Compound & Space group & Theory & Volume [Å³/atom] \\
\hline
monoclinic Al$_5$Ir$_2$Co$_2$Pt & Cm, #8 & r2SCAN & 12.9 \\
orthorhombic ordered Ta$_{0.5}$Nb$_{1.5}$Ru$_3$ & Amm2, #38 & MACE-MPA-0 (machine-learned potential) & 15.9 \\
cubic Na$_2$KSb & Fm$\bar{3}$m, #225 & MACE-MPA-0 (machine-learned potential) & 28.8 \\
cubic MoNb & Pm$\bar{3}$m, #221 & PET-OMAD-S (machine-learned potential) & 16.3 \\
orthorhombic WMo$_2$TaS$_8$ & Imm2, #44 & r²SCAN+D3(BJ) & 18.2 \\
orthorhombic RhNi$_3$Ta$_2$ & Amm2, #38 & r2SCAN & 13.6 \\
Hf2S & P63/mmc & PET-OMat-S (machine-learned potential) & 19.5 \\
tetragonal PdCa$_2$H$_4$ & I4/mmm, #139 & PET-OMAD-S (machine-learned potential) & 12.0 \\
hexagonal Ca$_5$SrSe$_6$ & P$\bar{6}$2m, #189 & r2SCAN & 27.4 \\
monoclinic Al$_4$CuPtCaSr & Pm, #6 & PBEsol & 20.2 \\
hexagonal Zn$_5$Mg$_3$Co & P$\bar{6}$2m, #189 & PBEsol & 15.3 \\
CaNiPN & P4/nmm & PET-OMat-S (machine-learned potential) & 13.7 \\